Simulation summary

Crystal; Space group; Case; Theory; Remark; Result
Pt2AgGa2; P-3m1; -; LAK; -; density of states N(E) averaged over approximately EF ± 0.2 eV 0.320 states/eV per atom
BaRh2Zn3; P6/mmm; -; GGA-PBEsol; -; "density of states N(E) averaged over approximately EF ± 0.2 eV 0.284 states/eV per atom; GH 37.25 GPa; VRH Young's modulus 98.97 GPa; C11 117.1 GPa; C12 65.04 GPa; C13 90.31 GPa"
HfCu2Al; P63/mmc; on the lattice of TiCu2Al; HSE; -; density of states N(E) averaged over approximately EF ± 0.2 eV 0.203 states/eV per atom
MoPt2-type VPt2; -; biaxially strained by -0.75% in the (010) plane; HSEsol; -; "density of states N(E) averaged over approximately EF ± 0.2 eV 0.458 states/eV per atom; mean Fermi speed 6.927 10⁵ m/s; ΔE vs. the undeformed cell 1.701 meV per atom; average in-plane stress (tensile positive) -2.900 GPa"
CuZn3Te4; P-43m; -; HSE; doubtful: the k-mesh, or the interpolation on it, may be too coarse; density of states N(E) averaged over approximately EF ± 0.2 eV 0.382 states/eV per atom
IrRu; I41/amd; -; LAK; -; "density of states N(E) averaged over approximately EF ± 0.2 eV 0.937 states/eV per atom; mean Fermi speed 6.392 10⁵ m/s"
TaZrC; P3m1; -; WC; -; "density of states N(E) averaged over approximately EF ± 0.2 eV 1.006 states/eV per atom; mean Fermi speed 2.773 10⁵ m/s"
ordered HgS0.25Se0.5Te0.25; Cmmm; -; LDA+U+SOC; -; density of states N(E) averaged over approximately EF ± 0.2 eV 0.515 states/eV per atom
YCuZn5; P4/mmm; -; vdW-DF-C09; -; density of states N(E) averaged over approximately EF ± 0.2 eV 0.489 states/eV per atom
Ti2CuNi3Al2; P-4m2; -; r²SCAN+rVV10; -; density of states N(E) averaged over approximately EF ± 0.2 eV 0.675 states/eV per atom
HfTiCu; I4mm; uniaxial strain ∥ [100]: +3%; r²SCAN; -; "density of states N(E) averaged over approximately EF ± 0.2 eV 0.523 states/eV per atom; mean Fermi speed 3.370 10⁵ m/s; ΔE vs. the undeformed cell 6.064 meV per atom; uniaxial stress (+ tensile, − compressive) 3.881 GPa"
La3As2Te; Immm; -; DFT-LDA; -; density of states N(E) averaged over approximately EF ± 0.2 eV 0.351 states/eV per atom
Cu7Al; Fm-3m; keeping the Rh7Al lattice; HSE; -; density of states N(E) averaged over approximately EF ± 0.2 eV 0.174 states/eV per atom
AgCu5; P-62m; keeping the AgZn5 lattice; PBEsol+D3(BJ); -; density of states N(E) averaged over approximately EF ± 0.2 eV 0.326 states/eV per atom
MnSi2; P6422; -; GGA-PBEsol; -; "density of states N(E) averaged over approximately EF ± 0.2 eV 0.388 states/eV per atom; spin polarization near EF 76.51 %; GH 107.2 GPa; VRH Young's modulus 274.3 GPa; C11 387.5 GPa; C12 87.79 GPa"
Hf2WN3; Immm; -; r²SCAN-L; -; density of states N(E) averaged over approximately EF ± 0.2 eV 0.322 states/eV per atom